Computed values

With HSE06 on r2SCAN geometries, we obtain for a 3C-SiC crystal (F-43m) with 3.0×10²¹ thallium atoms per cubic centimeter incorporated on 6.25% of its carbon sites (periodic array of neutral dopants, at the undoped r2SCAN lattice, no spin-orbit coupling) (remark: not checked against measurements; the valence band edge is ill-defined) a computed mean energy of the Tl p level in the gap (above the valence band edge) of 1.66 eV, a computed bottom of the Tl p level in the gap (above the valence band edge) of 1.63 eV, a computed top of the Tl p level in the gap (above the valence band edge) of 1.68 eV, a filling of the Tl p level in the gap of 100 % and a share on Tl of the Tl p level in the gap of 31 %.